Bi$_2$CsRb$_5$ in P3m1, trigonal
functional: r²SCAN+rVV10
volume: 51.2 Å³ per atom

Ce$_3$Cs$_3$Te$_8$Th in R$\bar{3}$m, rhombohedral
functional: r²SCAN+rVV10
volume: 44.4 Å³ per atom

Co$_2$S$_2$Y$_7$ in Imm2, orthorhombic
functional: r²SCAN
volume: 23.9 Å³ per atom

CuLa$_2$P$_3$Rh$_4$ in P$\bar{4}$m2, tetragonal
functional: r²SCAN
volume: 16.9 Å³ per atom

rhombohedral N$_3$Na
functional: r²SCAN
volume: 14.3 Å³ per atom

Rb2KAt3 in P-3m1, No. 164
functional: r²SCAN+rVV10
volume: 50.1 Å³ per atom

GaPrPt in Pnma, orthorhombic
functional: r²SCAN
volume: 21.1 Å³ per atom

C$_7$H$_4$Ag$_2$O$_6$S in C2/c, monoclinic
functional: r²SCAN+rVV10
volume: 10.5 Å³ per atom

Hf$_6$NRu in P$\bar{1}$, triclinic
functional: r²SCAN
volume: 18.6 Å³ per atom

Ni$_2$PtTe$_6$ in C2/m, monoclinic
functional: r²SCAN+rVV10
volume: 23.4 Å³ per atom

LiNbO3-type O$_3$PbZn in R3c, rhombohedral
functional: r²SCAN
volume: 12.2 Å³ per atom

Mo$_5$Si$_6$V$_5$ in Amm2, orthorhombic
functional: r²SCAN
volume: 13.5 Å³ per atom

F$_5$RhZn in C2/c, monoclinic
functional: r²SCAN
volume: 12.6 Å³ per atom

Cu$_2$S$_3$Sr$_2$ in C2/m, monoclinic
functional: r²SCAN
volume: 20.5 Å³ per atom

ClI$_3$Sn$_2$ in C2/m, monoclinic
functional: r²SCAN+rVV10
volume: 36.6 Å³ per atom

LaScMg2 in Fm-3m
functional: r²SCAN
volume: 27.2 Å³ per atom